Calculated properties

vdW-DF3-opt2 gives SnCdHg2S4 [I-4] (remark: doubtful: it includes the strain energy of another functional's geometry) a ΔE_mix vs. I-42m SnHg3S4 and I-42m SnCd3S4 of 1.407 meV per atom.